Computed values

Crystal & Symmetry & Functional & Result \\
\hline
beta-tricalcium dinitride & - & DD-RSH-CAM & calculated E$_g$^dir − E$_g$ (DD-RSH-CAM) 0.07 eV \\
ScNbN$_2$ & P6$_3$/mmc, hexagonal & PBE & magnetic moment per atom 0.00 μB/atom \\
Y$_2$Ni$_2$Si & Immm, orthorhombic & r2SCAN & E$_{form}$ -0.64 eV per atom \\
NbHg & P4/nmm, tetragonal & r2SCAN & mean atomic volume 19.4 Å³ per atom \\
CrTeBr & P3m1, trigonal & r²SCAN+rVV10 & ρ 5.40 g/cc; energy relative to competing phases -8 meV/atom; cohesive energy (E$_{coh}$) 3.32 eV per atom \\
K$_2$MnSe$_2$ & Ibam, orthorhombic & PBE & E$_{form}$ -0.98 eV per atom \\
FeCo$_7$ & Fm$\bar{3}$m, cubic & r2SCAN & ρ 8.87 g/cc; energy relative to competing phases 43 meV/atom; cohesive energy (E$_{coh}$) 4.73 eV per atom; total DOS at the Fermi energy 0.60 per eV per atom \\
YbNiH$_5$ & Immm, orthorhombic & r2SCAN & mean atomic volume 7.8 Å³ per atom \\